transition-state theory on HSE06-D3(BJ)//r2SCAN+rVV10 predicts that the reaction [C7H17NO2Si]H* + Hf(NMe2)4 → [C7H17NO2Si]Hf(NMe2)3* + HNMe2 (Hf(NMe2)4 = tetrakis(dimethylamido)hafnium) at a full inhibitor layer of (3-aminopropyl)triethoxysilane (bound by APTES + H* → SiC7H18NO2* + C2H6O; 1.4 per nm²) on a-SiO2 (4.1 OH/nm²) (1.45 nm² cell, gas at 10 Pa) (remark: not checked against measurements; a higher saddle may lie on the way; one patch of a glass that a learned potential made; the slab has a lower form; with estimated vibrations) has a log10(r_net / s⁻¹) per site at 150 °C, competing reactions neglected of 1.1, a log10(r_net / s⁻¹) per site at 250 °C, competing reactions neglected of 0.4 and a log10(r_net / s⁻¹) per site at 350 °C, competing reactions neglected of -0.1.

rev-vdW-DF2 predicts that CH3NHCHCH2* dissociation to CH3NHCCH2* + H* at the (111) surface of rhodium (remark: this method missed its lab check) has a forward activation barrier from the adsorbed reactant of 0.59 eV and an E_a,app (from the gas-phase reactant) of -1.40 eV.

LAK on r2SCAN geometries predicts that a Zn atom (bonded to 4 O; 3.42 Å from the defect) at an O vacancy holding one H (charge +1; as H on metal; the missing O was bonded to 2 In and 2 Zn; nearest metals Zn at 2.2 Å, In at 2.2 Å, Zn at 2.6 Å, Zn at 2.6 Å and In at 2.7 Å) in amorphous In-Ga-Zn oxide (In:Ga:Zn = 5:1:6) (remark: such values missed their lab check; a learned potential made the glass) has a ⁶⁷Zn quadrupole coupling constant (C_Q) of -13.1 MHz.

ωB97M-V/C-PCM//B3LYP-D4 predicts that the etch reaction in which H2SO4 in water breaks the Zn-O bond of Zn(OH)(H2O)2-OZn(OH)(H2O)2 (a cluster mimicking IGZO, ITO or another oxide of In, Ga, Zn or Sn) (3 further explicit waters, etchant at 1 mol/L, its parts already together, an alternative to the lowest path found, a path on which the metal first binds the new group) (remark: this method missed its lab check; the metal has fewer neighbors than in many solids, so may react far more easily than its film; the metal may hold too few waters; ωB97M-V's barriers on metals are below measured ones; forms with a further bridge, which can be much lower, were left out) has an overall free-energy barrier ΔG‡ (25 °C, largest climb from the reactants or any earlier minimum) of 76.6 kJ mol⁻¹.

r2SCAN + SOC predicts that LuGe2 in Cmcm (remark: not checked against measurements) has a G/A (ballistic) across (111) of 0.631 ×10¹⁵ S/m² and a direction-averaged specific Sharvin conductance of 0.575 ×10¹⁵ S/m².

rev-vdW-DF2 gives the dissociation step *CHNH2 → *NH2 + *CH on the (10-11) facet of Ru a carbon-nitrogen distance in the activated complex (bond being broken) of 1.82 Å, a ν‡ (magnitude of the imaginary frequency, fixed slab) of 547 1/cm, a net Bader charge of the adsorbate at the transition state of -0.45 e and a ZPVE correction to the forward barrier height of -0.09 eV.

PW6B95-D3(BJ)//ωB97X-D3(BJ) predicts that the gas-phase protolysis RuCp2 + HI → RuCpI + CpH (remark: the same calculation in ωB97M-V missed its lab check on transition metals' reaction enthalpies) has a molar reaction enthalpy Δ_rH at T = 298 K of 173.1 kJ mol⁻¹.

RPBE//rev-vdW-DF2 gives AlH3(N(CH3)3) adsorbed on Al/Ni-terminated NiAl(110) precovered with 1.8 (Cp) per nm² (1.64 nm² cell) (remark: the same calculation in rev-vdW-DF2 missed its lab check on clean surfaces; the clean surface's cell may differ in width) an adsorption energy difference from the bare surface (positive if weaker) of 0.26 eV.

PBEsol on HSE06 geometries predicts that a P-for-Si substitution next to the H interstitial in sinoite (disilicon dinitride oxide) (charge +1, spin 1/2, about C1 symmetry) (remark: this charge is never the stable one) has a net unpaired spin on all hydrogen atoms combined of 0.82 electrons, a net unpaired spin on all nitrogen atoms combined of 0.11 electrons, a net unpaired spin on all oxygen atoms combined of 0.06 electrons, a net unpaired spin on all phosphorus atoms combined of 0.00 electrons and a net unpaired spin on all silicon atoms combined of 0.01 electrons.

PBEsol on rescaled r2SCAN geometries predicts that a free-standing (111) slab, 0.69 nm thick, of aluminum (Al) in Fm-3m (3 atomic layers, with 7.3 Cl atoms/nm² adsorbed in an ordered layer on the top face, 300 K, current along [1-21]) (remark: not checked against measurements; partly reconstructed from the ideal cut; the adsorbed atoms are so close that they probably repel and overlap) has a ballistic electrical conductance per unit width with a rigid -0.2 eV shift of the Fermi level of 12.2 G₀/nm, a ballistic electrical conductance per unit width with a rigid -0.1 eV shift of the Fermi level of 12.6 G₀/nm, a ballistic electrical conductance per unit width with a rigid +0.1 eV shift of the Fermi level of 13.8 G₀/nm and a ballistic electrical conductance per unit width with a rigid +0.2 eV shift of the Fermi level of 13.9 G₀/nm.

DFT-HSE06 gives F on O's site in amorphous InGaZnO4 of low density (5.53 g/cm³) (at an O site originally bonded to Ga at 1.90 Å, In at 2.25 Å, In at 2.25 Å, In at 2.32 Å) (remark: a learned potential made the glass; not checked against measurements; one site in one model; includes a lasting rearrangement of the glass; a lower form of another sort isn't counted) an E_c − ε(−1/+1) of -0.92 eV.

optB88-vdW//rev-vdW-DF2 predicts that the bond-breaking step that turns adsorbed CH3C(CH2)N into adsorbed CH3C(CH)N plus hydrogen adatom on Co/Si-terminated CoSi(100) (remark: the same calculation in rev-vdW-DF2 missed its lab check) has a forward activation barrier from the adsorbed reactant of 0.68 eV.

optB88-vdW//rev-vdW-DF2 predicts that the reaction Ir(EtCp)(chd)* → Ir(cyclo[C(CHCH3)CHCHCHCH])(chd)* + H* on Ir(211) (chd: 1,3-cyclohexadiene) (remark: the same calculation in rev-vdW-DF2 missed its lab check; the saddle is mainly another motion than the bond's breaking) has a forward activation barrier from the adsorbed reactant of 0.37 eV and an E_a,app (from the gas-phase reactant) of -4.47 eV.

DFT-PBEsol gives rutile TiO2 with 2 Ti replaced by Al and 1 oxygen vacancy in a supercell of 16 formula units (lowest arrangement found, (110) film clamped to the lattice of IrO2, space group Cm) (remark: not checked against measurements; the rutile cell can't hold a distortion that may lower it; for one orientation of the dopants) a strain-induced energy change ΔE from the zero-stress state of 138.2 meV per formula unit, an average in-plane normal stress (positive in tension) of 7.9 GPa, an in-plane strain ε_∥ applied via the basal lattice parameter (> 0 for tension) of -2.35 % and an in-plane epitaxial strain applied through c (positive for tension) of 7.56 %.

LAK on r2SCAN geometries predicts that a Zn atom (bonded to 4 O; to 5 O without the defect; 2.42 Å from the defect) at an O vacancy holding one H (charge -1; as H on metal; the missing O was bonded to 1 In and 3 Zn; nearest metals Zn at 2.0 Å, Zn at 2.1 Å, Zn at 2.4 Å, In at 2.5 Å and Zn at 3.1 Å) in a-In-Zn-O (cation ratio In:Zn = 1:3) (remark: such values missed their lab check; a learned potential made the glass; it may ionize in a larger cell; metals trap two of the electrons, and in HSE06 such forms are almost never as stable as charge +1; includes a lasting rearrangement of the glass; the sign means little, as η is near 1) has a ⁶⁷Zn quadrupole coupling constant (C_Q) of 24.8 MHz.

optB88-vdW//rev-vdW-DF2 gives RuH2(PF3)3 on CsCl-structured RuSi(110), mixed Ru/Si termination (remark: the same calculation in rev-vdW-DF2 missed its lab check) an E_f (vs. Ru(s), HF(g), PH3(g), H2(g)) of -8.27 eV.

ωB97X-D3(BJ) predicts that the addition channel of the gas-phase MoO2Cl2 + BH3 reaction leading to MoH(O)(BH2O)Cl2 has an entropy change at 298 K and 1 bar from the separated reactants to the singlet activated complex of step 2 of 2 of -143.5 J/(mol K) and a ZPE correction to the TS enthalpy relative to the isolated reactants (singlet surface, step 2 of 2) of 10.2 kJ mol⁻¹.

DD-r2SCAN gives Sr on Hf's site in monoclinic HfO2 in P21/c (net spin 2 μB at charge +2 and 1 μB at charge +1, in a metastable form at charge +1) a generalised configuration coordinate offset ΔQ between the +2 and +1 charge states of 3.06 amu^½ Å and a largest single-atom relaxation between charge states +2 and +1 of 0.30 Å.

HSE06 on r2SCAN geometries gives a Ga atom (bonded to 4 O; to 5 O without the defect; 2.23 Å from the defect) at an O vacancy (charge +2; the missing O was bonded to 3 Ga; nearest metals Ga at 2.0 Å, Ga at 2.2 Å, Ga at 2.4 Å, Zn at 3.1 Å and Ga at 3.1 Å) in amorphous Ga-Zn oxide (Ga:Zn = 2:1) (remark: such values missed their lab check; a learned potential made the glass) a C_Q (e²qQ/h) of ⁷¹Ga of -14.4 MHz.

DD-PBE0 on HSE06 geometries gives Fe on In's site in bixbyite In2O3 in Ia-3 (charge +1, spin 2, on the In site with 6 O at a mean 2.19 Å, about C2 symmetry, nucleus: In with 6 O at 2.12 to 2.29 Å, 3.33 Å from the atom with the most spin, mean of 2 alike) (remark: the sign means little, as η is near 1) a ¹¹⁵In nuclear quadrupole coupling constant of 121 MHz.

PW6B95-D3(BJ)//ωB97X-D3(BJ) gives the gas-phase reaction CoCp(CO) + C6H5OH → CoH(OC6H5)Cp(CO) (second reactant: a molecular model of a phenolic hydroxyl; surface modeled: an oxidised carbon mask, or a resist) (remark: not checked against measurements) an enthalpy of activation at 298 K (singlet pathway, from separated reactants) of 97.9 kJ mol⁻¹.

r2SCAN+rVV10 gives HfCp2Me2 adsorbed on hydroxylated monoclinic ZrO2(-111), with 4.5 bridging OH per nm² (coverage 0.75 per nm², intact) (remark: a bond of the surface opens) a surface preparation energy (distortion to the adsorption geometry) of 0.15 eV, a ΔE_def of the adsorbate of 0.09 eV, an interaction energy of adsorbate and substrate frozen in their adsorbed geometries of -1.30 eV and a non-local van der Waals contribution to the adsorption energy of -0.57 eV.

DFT (LDA) gives rutile TiO2 with 2 Al for Ti and 1 O vacancy in 16 formula units (lowest arrangement found, (110) film strained 50% of the way to the lattice of MoO2, space group Cm, the ideal rutile cell's axes a ≤ b, single domain at 0 K and fixed strain) (remark: the same calculation in r2SCAN+rVV10 missed its lab check; the rutile cell can't hold a distortion that may lower it; for one orientation of the dopants; the cell is polar, so this may be a frozen ferroelectric's response; r2SCAN+rVV10 missed a lab check of how strain shifts anatase's soft mode; undoped rutile TiO2 comes out much too soft) a P_ind normal to the film (E = 1 MV/cm, softer sense) of 4.59 μC/cm² and an energy-storage density W at 1 MV/cm normal to the film in the softer sense of 2.26 J/cm³.

scalar-relativistic LDA gives a neutral P atom interacting with a neutral Kr atom in vacuum (lowest electronic state found, spin-unrestricted) (remark: unlike r2SCAN's) a 2M_S at R = 0.9 Å of 1.